At the r²SCAN+rVV10 level, the reaction La-O + NH3 → La-NH2 + H-O of one molecule with one La-O bond in amorphous La2Si2O7 network (one typical site: 2.43 Å bond, attacked La with 8 O neighbors, leaving O with 1 Si and 2 La neighbors, angles to the bond 108° and 157°) (remark: this method missed its lab check on reaction energies; a learned potential made the glass; other bonds change too; the search is unsure in glasses with a metal; includes a lasting rearrangement of the glass) shows a ΔGr (T = 25 °C, pi = 1 bar for every gas) of 1.51 eV, a ΔGr (T = 400 °C, pi = 1 bar for every gas) of 2.17 eV and a ΔGr (T = 900 °C, pi = 1 bar for every gas) of 3.00 eV.
According to r²SCAN+rVV10, the reaction Si-O + NH3 → Si-NH2 + H-O of one molecule with one Si-O bond in amorphous CaMgSi2O6 network (for one 1.7 Å Si–O bond chosen for its low-energy transition state, attacked Si coordinated by 5 O, leaving O by 2 Si, Si–O–Si angle 126°) (remark: this method missed its lab check on reaction energies; a learned potential made the glass; other bonds change too; the search is unsure in glasses with a metal) has a ΔGr (T = 25 °C, pi = 1 bar for every gas) of 0.50 eV, a ΔGr (T = 400 °C, pi = 1 bar for every gas) of 1.16 eV and a ΔGr (T = 900 °C, pi = 1 bar for every gas) of 1.99 eV.
At the r²SCAN+rVV10 level, the reaction Se-Se + HCl → Se-Cl + H-Se of one molecule with one Se-Se bond in amorphous GeSe2 network (at one 2.34 Å bond picked for a low transition state and for a low product, with the attacked Se bonded to 1 Se and 1 Ge, and the leaving Se to 1 Se and 1 Ge at an angle of 101° to the bond) (remark: this method missed its lab check on reaction energies; a learned potential made the glass; the attacked bond doesn't fully break; counted from a lower form of the glass) shows a ΔGr (T = 25 °C, pi = 1 bar for every gas) of 0.61 eV, a ΔGr (T = 400 °C, pi = 1 bar for every gas) of 1.13 eV and a ΔGr (T = 900 °C, pi = 1 bar for every gas) of 1.78 eV.
At the r²SCAN+rVV10 level, the reaction S-S + HBr → S-Br + H-S of one molecule with one S-S bond in amorphous GeS2 network (bond length 2.06 Å at one typical site, S under attack bonded to 1 S and 1 Ge, leaving S to 1 S and 1 Ge, inclined 94° to the bond) (remark: this method missed its lab check on reaction energies; a learned potential made the glass) shows a ΔGr (T = 25 °C, pi = 1 bar for every gas) of 0.59 eV, a ΔGr (T = 400 °C, pi = 1 bar for every gas) of 1.09 eV and a ΔGr (T = 900 °C, pi = 1 bar for every gas) of 1.74 eV.
At the r²SCAN+rVV10 level, the reaction Hf-N + HCl → Hf-Cl + H-N of one molecule with one Hf-N bond in amorphous Hf2Si2O5N2 (at one 2.55 Å bond picked as typical, with the attacked Hf bonded to 3 N and 3 O, and the leaving N to 2 Si and 2 Hf at angles of 94°, 97° and 132° to the bond) (remark: this method missed its lab check on reaction energies; a learned potential made the glass; other bonds change too; the search is unsure in glasses with a metal; the molecule falls apart with no barrier; the attacked bond doesn't fully break; includes a lasting rearrangement of the glass) shows a ΔGr (T = 25 °C, pi = 1 bar for every gas) of 0.55 eV, a ΔGr (T = 400 °C, pi = 1 bar for every gas) of 1.19 eV and a ΔGr (T = 900 °C, pi = 1 bar for every gas) of 2.01 eV.